Calculated properties

## t-HfO<sub>2</sub> (101) slab in vacuum (P42/nmc, 6 cation layers), hkl for a 3.6 × 3.6 × 5.2 Å cell, adsorbate-free, 2 Hf → Sc substitution + 1 O vacancy per 45 Å² cell, Sc in cation layer 2 (surface = 1)
r²SCAN+rVV10 results
remark: not checked against measurements; the doped film is only metastable
solution energy (taking up bixbyite Sc2O3 and giving off monoclinic HfO2): -0.131 eV per Sc
doping-induced shift of the dopant-side vacuum level relative to the far-side vacuum level: -0.92 eV